Calculated properties

Formula  Theory  Resistivity ρ at 300 K [uOhm cm]  expt.
fcc iridium  r2SCAN  4.7  resistivity = 5.3 μΩ cm (fcc, 273 K)